Within EV93, Ru<sub>4</sub>NbTi<sub>3</sub> (P4/mmm, tetragonal) is found to have a density of states within about 0.2 eV of the Fermi energy of 0.468 states/eV per atom.
Ag<sub>3</sub>Li<sub>5</sub> (Cmmm, orthorhombic) was studied in WC, where its density of states within about 0.2 eV of the Fermi energy equals 0.349 states/eV per atom.
HgSbP (Cm) (-0.8% uniaxial strain along [010]) was studied in HSE06+D3(BJ), where its density of states within about 0.2 eV of the Fermi energy equals 0.035 states/eV per atom.
Within r2SCAN meta-GGA, PtRh<sub>4</sub>Ti (F-43m, cubic) is found to have a density of states within about 0.2 eV of the Fermi energy of 1.446 states/eV per atom.
ordered Sn<sub>0.375</sub>Ge<sub>0.625</sub> (P-4m2, tetragonal) (under biaxial strain of -0.75% in the (110) plane) was studied in vdW-DF-C09, where its density of states within about 0.2 eV of the Fermi energy equals 0.052 states/eV per atom.
Within WC, SnAgAu<sub>2</sub> (P4/mmm, tetragonal) is found to have a density of states within about 0.2 eV of the Fermi energy of 0.278 states/eV per atom and an average band velocity magnitude at E<sub>F</sub> of 10.08 10⁵ m/s.
Within HSE06 hybrid DFT, SnGaNi (F-43m, cubic) is found to have a density of states within about 0.2 eV of the Fermi energy of 0.254 states/eV per atom and an average band velocity magnitude at E<sub>F</sub> of 12.84 10⁵ m/s.
Within MS0, In<sub>2</sub>Mg<sub>6</sub>N (Fm-3m, cubic) is found to have a density of states within about 0.2 eV of the Fermi energy of 0.439 states/eV per atom.